formula	space group	method	remark	result
Sr$_2$AuAl	P2$_1$/m	DFT (r2SCAN)	-	colour CIELAB (L*) 78; colour CIELAB (a*) 2; colour CIELAB (b*) 3; colour CIELAB (C*) 4
La$_2$GeP	Cmcm	r²SCAN+rVV10	-	mean interband ε2 from 800 to 2500 nm 14
Zr$_2$AgAu	P4mm	DFT (r2SCAN)	-	absorption of a small sphere in water (400 to 700 nm) 12 μm²/μm³; absorption of a small sphere in water (700 to 1350 nm) 4.5 μm²/μm³
CuPd$_2$Te$_6$	P$\bar{3}$1m	r²SCAN+rVV10	-	volume 24.0 Å³/atom
La5AuSn3	P63/mcm	DFT (r2SCAN)	-	mean Bader basin volume (La) 25.9 Å³; mean Bader basin volume (Au) 30.0 Å³; mean Bader basin volume (Sn) 42.6 Å³
C$_4$H$_8$N$_2$O$_6$U	C2/c	r²SCAN+rVV10	-	energy above hull 283 meV/atom; cohesive energy 4.82 eV/atom; density 3.41 g/cm³; formation energy with spin-orbit coupling -0.904 eV/atom
ZnFe2V3O11	P-1	r²SCAN+U	-	gap slope with pressure -9.3 meV/GPa; theoretical gap slope with log volume 0.89 eV; theoretical least direct gap slope with log volume 0.84 eV; log moment slope with log volume 0.02; hydrostatic bulk modulus 95.9 GPa
Rb$_5$Pu$_2$F$_{12}$	C2/m	DFT (r2SCAN)	-	magnetisation 0.28 T; spin polarisation at Fermi level 100 %
CaFeF4	I4/mcm	r²SCAN+U	-	energy of formation -3.35 eV/atom
ScTiRh	P4/nmm	DFT (r2SCAN)	-	reflectance (450 nm) 46 %; reflectance (550 nm) 58 %; reflectance (633 nm) 61 %; reflectance (650 nm) 60 %
Li$_4$BiCuO$_6$	C2	DFT (r2SCAN)	-	electron mass (along b) 7.2 m_e; electron mass (at 4° from a) 9.5 m_e; electron mass (at 4° from the normal to the ab plane) 38 m_e
Mn$_5$Si$_4$O$_{14}$	P$\bar{1}$	r²SCAN+U	-	nearest neighbours (Si–O) 1.60 Å; nearest neighbours (Mn–O) 1.87 Å
Ba$_4$N$_2$ClF	R$\bar{3}$m	r²SCAN+rVV10	-	electron density of states mass 1.4 m_e; effective density of conduction states at 300 K 4e+19 per cm³; distance to the next conduction band 0.56 eV; hole mass 3.9 m_e; hole density of states mass 8.5 m_e; effective density of valence states at 300 K 6.2e+20 per cm³
NdAlGe$_2$O$_7$	P2$_1$/c	hybrid DFT (HSE06)	4f levels left out	theoretical least direct gap 5.66 eV
Ti$_3$SiCN	P$\bar{3}$m1	DFT (r2SCAN)	-	mean Bader charge (Ti) 1.61 e; mean Bader charge (Si) -1.10 e; mean Bader charge (C) -1.90 e; mean Bader charge (N) -1.84 e
C$_{18}$H$_{12}$N$_2$NiO$_4$	C2/m	r²SCAN+rVV10	-	mean electron mass 3.00 m_e
Ca$_{12}$MgCu$_6$	Im$\bar{3}$	DFT (r2SCAN)	-	interband ε2 (3 eV) 3.8; interband ε2 (5 eV) 2.7
ordered SiSe$_{0.5}$S$_{1.5}$	Cm	r²SCAN+rVV10 shifted to the HSE06 gap	-	refractive index at long wavelengths 2.12; electronic permittivity 4.50; refractive index at 589 nm 2.19; birefringence at long wavelengths 0.236; birefringence at 589 nm 0.259; Abbe number 24
La$_4$Rh$_2$Cu	Cm	DFT (r2SCAN)	-	nearest neighbours (La–Rh) 2.86 Å; nearest neighbours (Rh–Cu) 2.93 Å; nearest neighbours (La–Cu) 2.98 Å
Y6BiP3S2	C2/m	DFT (r2SCAN)	-	elastic constant (C11) 180 GPa; elastic constant (C12) 30.4 GPa; elastic constant (C13) 36.4 GPa; elastic constant (C22) 157 GPa; elastic constant (C23) 66.3 GPa; elastic constant (C33) 149 GPa
Ca$_5$TiN$_4$F$_2$	Amm2	DFT (r2SCAN)	-	hole mass (along a) 3.0 m_e; hole mass (along c) 4.8 m_e; hole mass (along b) 8.7 m_e
Sr$_2$MgCl$_6$	P2$_1$/c	r²SCAN+rVV10	-	distance to the next valence band 0.01 eV
Pd$_8$Pt$_2$Sb	C2/m	DFT (r2SCAN)	-	electrons per atom (filled shells, Sb 5p) 3.0; band centre from the Fermi level (filled shells, Sb 5p) -4.92 eV
monoclinic ThNa3F7	Cm, monoclinic	hybrid DFT (HSE06)	-	theoretical band gap 8.05 eV
Cs$_3$Ca$_2$NpSe$_6$	C2/m	hybrid DFT (HSE06)	-	theoretical least direct gap 1.57 eV
C11H18N4S3	P21	r²SCAN+SOC	-	valence spin splitting 0.00 meV; conduction spin splitting 0.00 meV
Ru$_2$AlGe	P4/mmm	DFT (r2SCAN)	-	wavelength (dip in reflectance) 710 nm; reflectance (dip in reflectance) 22 %
Sc$_2$Pd$_2$Au	C2/c	DFT (r2SCAN)	-	reflectance (450 nm) 41 %; reflectance (550 nm) 47 %; reflectance (633 nm) 49 %; reflectance (650 nm) 50 %
Pb6(Te2O6)(TeO3)2Br4	C2/m	DFT (r2SCAN)	-	electron mass (along b) 0.38 m_e; electron mass (at 10° from the normal to the bc plane) 0.60 m_e; electron mass (at 10° from c) 2.3 m_e
Sc2Fe	I4/mmm	DFT (r2SCAN)	-	states at the Fermi level per eV per atom of its element (Sc 3d) 0.21; states at the Fermi level per eV per atom of its element (Fe 3d) 0.14
Ti5Mn4Al	P4/mmm	DFT (r2SCAN)	-	net moment 0.23 μB/atom
Ni3Rh2	I4/mmm	DFT (r2SCAN)	-	colour CIELAB (L*) 87; colour CIELAB (a*) 3; colour CIELAB (b*) 0.00; colour CIELAB (C*) 3